Computed values

* hexagonal Ca3Au2In3 [P-62m]: r2SCAN N(EF) including spin-orbit coupling 0.41 per eV per atom
* Cu2SO4 [Fddd]: r2SCAN+rVV10 Vzz at the Cu nucleus -5.15 ×10²¹ V/m², EFG asymmetry parameter η at the Cu site 0.47, Cu NQCC (absolute value) 27.4 MHz, max. NQR freq. (Cu) 14.2 MHz, Vzz at the S nucleus -1.14 ×10²¹ V/m², EFG asymmetry parameter η at the S site 0.18
* orthorhombic V2Co3B2 [Cmmm]: r2SCAN plasma energy 3.44 eV, rms Fermi velocity ⟨v_F²⟩^(1/2) 2.80 ×10⁵ m/s, product of electrical resistivity ρ and carrier mean free path λ 13.5 ×10⁻¹⁶ Ω m², lowest plasma frequency ωp 2.83 eV, plasma frequency along the direction where it is highest 3.81 eV, electrical resistivity times electron mean free path (ρ·λ) for transport along the best axis 11.3 ×10⁻¹⁶ Ω m²
* FeIr5 [P2/m]: r2SCAN plasma energy 5.56 eV, rms Fermi velocity ⟨v_F²⟩^(1/2) 4.68 ×10⁵ m/s, product of electrical resistivity ρ and carrier mean free path λ 8.33 ×10⁻¹⁶ Ω m², lowest plasma frequency ωp 3.90 eV, plasma frequency along the direction where it is highest 7.20 eV, electrical resistivity times electron mean free path (ρ·λ) for transport along the best axis 5.59 ×10⁻¹⁶ Ω m²
* monoclinic LaMoON2 [P2_1/c]: r2SCAN stiffness coefficient c11 317 GPa, stiffness coefficient c12 168 GPa, stiffness coefficient c13 134 GPa, stiffness coefficient c22 365 GPa, stiffness coefficient c23 138 GPa, stiffness coefficient c33 299 GPa
* Ni(IO3)2 [P21]: HSE06 calculated lowest direct bandgap 4.44 eV, calculated band gap including spin-orbit coupling 4.28 eV
* orthorhombic GaF3 [Pnma]: r2SCAN electron effective mass along a 0.50 mₑ, me* along b 0.51 mₑ, electron effective mass along c 0.53 mₑ
* hexagonal Sc12Cr5C15 [P-62m]: r2SCAN average volume of scandium atoms by Bader partitioning 10.4 Å^3, average volume of chromium atoms by Bader partitioning 14.3 Å^3, average volume of carbon atoms by Bader partitioning 14.4 Å^3